formula & symmetry & method & single-crystal elastic constant C33 [GPa] & single-crystal elastic constant C44 [GPa] & Poisson's ratio (Voigt–Reuss–Hill average) \\
\hline
trigonal NbTi2SnS8 & P3m1, No. 156 & rVV10 & 43.62 & 6.37 & 0.281 \\